Calculated properties

Q: What does r2SCAN molecular dynamics give for one impact of a neutral 8 eV He atom on bare W(100) (incident along the normal, on a line that passes 0.53 Å from W at the top and 1.73 Å from W 1.5 Å below the top, slab at 0 K, depths below the host's highest atom, negative above it) (remark: one trajectory, not a mean)?
A: The distance from the projectile to its nearest atom (at 20.3 fs) is 2.14 Å, the distance from the projectile to its nearest atom (at 23.9 fs) is 2.78 Å, the distance from the projectile to its nearest atom (at 27.4 fs) is 3.14 Å, the distance from the projectile to its nearest atom (at 30.8 fs) is 3.45 Å and the distance from the projectile to its nearest atom (at 34.2 fs) is 3.68 Å.

Q: What does r2SCAN molecular dynamics give for one impact of a neutral 50 eV Ar atom on Si(100)-(2×1):Cl with one Cl per dimer Si atom (incident at 75° from the normal, on a line that passes 1.52 Å from Cl 1.9 Å above the top and 0.90 Å from Cl 1.9 Å above the top, slab at 0 K, depths below the host's highest atom, negative above it) (remark: one trajectory, not a mean)?
A: The distance from the projectile to its nearest atom (at 119.5 fs) is 4.11 Å.

Task: estimate the r2SCAN molecular dynamics result for one impact of a neutral 14.3 eV Xe atom on pristine Pt(111) (incident at 45° from the normal, on a line that passes 1.40 Å from Pt at the top and 1.12 Å from Pt at the top, slab at 0 K, depths below the host's highest atom, negative above it) (remark: one trajectory, not a mean).
Answer: distance from the projectile to its nearest atom (at 89.9 fs) 2.12 Å, distance from the projectile to its nearest atom (at 93.6 fs) 2.09 Å, distance from the projectile to its nearest atom (at 130.5 fs) 2.26 Å, distance from the projectile to its nearest atom (at 171.8 fs) 3.06 Å, distance from the projectile to its nearest atom (at 232.2 fs) 4.13 Å and distance from the projectile to its nearest atom (at 272.6 fs) 4.82 Å